First-principles data

According to EV93, Li2Zn2AsP [Cm, #8] (+1.2% uniaxial strain along [100]) has a calculated band gap of 1.34 eV. According to r2SCAN, CaCdH2O2F2 [Pm, #6] has a calculated band gap of 3.83 eV. According to HSE06, Zr8Co3Ni [P422] has a calculated band gap of 0.00 eV. According to r2SCAN, ordered Sn1.25Si0.75Pb [P3m1, #156] (on the lattice of Sn5Ge4Si3) has a calculated band gap of 0.00 eV. At the HISS level, NbRu4Mo [P-6m2, #187] shows a calculated band gap of 0.00 eV. At the PBEsol level, ordered In0.5Al0.5S [Cc, #9] (on the lattice of InAlSe2) shows a calculated band gap of 1.57 eV. According to HISS, CuZrSe2 [P-3m1, #164] (on the lattice of LiZrSe2) has a calculated band gap of 0.00 eV. At the MGGAC level, Ta4Nb4MnFe [Cmmm, #65] shows a calculated band gap of 0.00 eV. At the M06-SX level, ZrTaNb2N4 [P4mm, #99] shows a calculated band gap of 0.00 eV. At the HSE06 level, Ba3SiSe4O [R3m, #160] shows a calculated band gap of 3.58 eV. According to HISS, Sc6InN7 [Immm, #71] has a calculated band gap of 1.99 eV. At the WC level, GaN (+1% biaxial strain in the (11-20) plane) shows a calculated band gap of 1.70 eV. When unstrained GaN (2H, P63mc) is measured, the band gap is 3.4 eV. According to PBEsol+SOC, Fe2CoZn [P4mm, #99] has a calculated band gap of 0.00 eV. At the WC level, SnZnSe2 [Cm, #8] shows a calculated band gap of 0.78 eV. At the LDA level, YIr2B2C [I4/mmm] shows a calculated band gap of 0.00 eV. According to HSE06, ordered Ga0.5Al0.5N [Cm, #8] (+2.25% uniaxial strain along [100], other dimensions held) has a calculated band gap of 4.07 eV. At the PBEsol level, Ga2PN [P4/mmm] (+2.4% biaxial strain in the (001) plane, other dimensions held) shows a calculated band gap of 0.00 eV. At the r2SCAN level, InSb2 [P-3m1, #164] shows a calculated band gap of 0.00 eV. At the HSE03 level, VO2 [P63/mmc, #194] shows a calculated band gap of 0.00 eV. Experiment gives VO2 (phase not stated) an optical gap of 0.6 eV (threshold of d-d transitions, semiconducting phase, optical absorption). According to LDA, LaRhSi [P4/nmm, #129] has a calculated band gap of 0.00 eV. In the lab, LaRhSi (cubic, P213) shows a band gap of 0 eV (a metal, no gap). At the HSE06 level, Ba4Bi2O [I4mm] (on the lattice of Sr4Bi2O) shows a calculated band gap of 0.73 eV. At the HSE06 level, antiperovskite Ca3SnO (-3% uniaxial strain along [111]) shows a calculated band gap of 0.38 eV. At the DSH level, K2Au2SeS3 [Amm2, #38] shows a calculated band gap of 2.34 eV. At the revTPSS level, B5N3PAs [Imm2, #44] (+3% biaxial strain in the (100) plane) (remark: doubtful: the gap is so narrow that the bands may be crossed or inverted) shows a calculated band gap of 0.10 eV. At the HSE06 level, LiTaO2 [P63/mmc, #194] shows a calculated band gap of 2.70 eV. At the HISS+SOC level, Zn4S3Te [I-42m] shows a calculated band gap of 3.00 eV. At the WC level, Zr4GaSi [I422, #97] shows a calculated band gap of 0.00 eV. At the PBEsol level, ZnTeO4 [P2/c, #13] (on the lattice of ZnWO4) (remark: doubtful: two programs disagree under PBEsol) shows a calculated band gap of 0.78 eV. At the r2SCAN+SOC level, Hg4MgS4Te [Imm2, #44] shows a calculated band gap of 0.00 eV. At the HISS level, LaYPt2 [Amm2, #38] (+1.6% biaxial strain in the (001) plane, other dimensions held) shows a calculated band gap of 0.00 eV. According to HSEsol, CrFe4Co [F-43m, #216] (on the lattice of CrFe4Pd) has a calculated band gap of 0.00 eV. At the DD-r2SCANH level, ordered In0.5Ga0.5P [P3m1, #156] (at 0.5 GPa) shows a calculated band gap of 1.51 eV. Experimentally, In0.5Ga0.5P (phase not stated) at ambient pressure has a band gap of 1.8 eV.